DFT results

[r2SCAN+rVV10] (101)-oriented alpha-cristobalite SiO2 with 4.9 Q3 Si-OH surface sites per nm², band of the O-H stretch of weakly hydrogen-bonded OH bonded to Si (one mode per cell) at the reacting site after the step O-H* + SiH2I2 → O-SiH2I* + HI, supercell cross-section 1.6 nm² (remark: not checked against measurements; the product may have lower forms): IR band intensity per simulation cell (electric field along the surface normal) = 130 km/mol
[r2SCAN+rVV10] amorphous InGaZnO4 with 6.9 OH per nm², band of the O-H stretch of OH bonded to Ga and In (one mode per cell) at the reacting site before the step O-H* + MoO2Cl2 → O-MoO2Cl* + HCl, 1.2 nm² cell (remark: not checked against measurements; one small patch, and a learned potential made the glass): IR band intensity per simulation cell (electric field along the surface normal) = 14 km/mol
[r2SCAN+rVV10] hydroxylated (1-102) face of α-Al2O3 with 4.1 singly coordinated and 4.1 multiply coordinated OH groups per nm², band of the O-H stretch of hydrogen-bonded OH bonded to three Al (the 3rd highest in wavenumber of 3 such; one mode per cell) at the reacting site after the step O-H* + SiMe3(NMe2) → O-SiMe3* + HNMe2, supercell cross-section 1.2 nm² (remark: not checked against measurements; the product may have lower forms): IR band intensity per simulation cell (electric field along the surface normal) = 130 km/mol
[r2SCAN+rVV10] bare rhodium (111) substrate, band of the symmetric Hf-Cl stretch of Cl bonded to Hf and Rh (one mode per cell) at the reacting site after the step HfCl4 → HfCl3* + Cl*, supercell cross-section 1.0 nm² (remark: not checked against measurements; noisy force constants; the product may have lower forms): IR band intensity per simulation cell (electric field along the surface normal) = 2.6 km/mol
[PBEsol] Ru(0001) with 0.25 ML of O in hcp hollows, (2×2), band of the C-H stretch of CH3 bonded to N (the 3rd highest in wavenumber of 4 such; one mode per cell) at the reacting site after the step Hf(NMe2)4 → Hf(NMe2)3* + NMe2*, supercell cross-section 1.0 nm² (remark: not checked against measurements; the product may have lower forms): IR band intensity per simulation cell (electric field along the surface normal) = 4.3 km/mol
[r2SCAN+rVV10] CH3-terminated Si(111) (one CH3 per surface Si atom), band of the antisymmetric C-H stretch of CH3 bonded to Si (18 modes per cell), supercell cross-section 1.2 nm² (remark: not checked against measurements): IR band intensity per simulation cell (electric field along the surface normal) = 0.0 km/mol
[PBEsol] bare beta-Ga2O3 (010), band of the rock of CH3 bonded to N (the 2nd highest in wavenumber of 3 such; one mode per cell) at the reacting site after the step SiMe3(NMe2) → SiMe3* + NMe2*, supercell cross-section 1.4 nm² (remark: not checked against measurements; the product may have lower forms; rough, from few k-points): infrared intensity per cell, sum of the two in-plane polarizations = 4.5 km/mol
[r2SCAN+rVV10] bare beta-Si3N4 (0001), band of the C-C stretch of CH3 bonded to C (mixed with the N-C stretch of CH2 bonded to C and N; the 3rd highest in wavenumber of 3 such; one mode per cell) at the reacting site after the step Hf(NEtMe)4 → Hf(NEtMe)3* + NEtMe*, supercell cross-section 1.5 nm² (remark: not checked against measurements; the product may have lower forms): IR band intensity per simulation cell (electric field along the surface normal) = 11 km/mol